We ran r²SCAN on HfTi2MoN4 (#156) and found that its lattice parameter a is 2.957 angstrom, its c lattice constant is 10.71 angstrom, its ρ_calc is 8.729 g/cc and its average nearest-neighbor distance is 2.141 angstrom.